Computed values

SrRuF5 (C2/c) was studied in DFT (r2SCAN), where its magnetic moment equals 0.14 μB/atom.

La6MgInC2 (Fm-3m, no. 225) was studied in r2SCAN+rVV10, where its magnetic moment equals 0.00 μB/atom.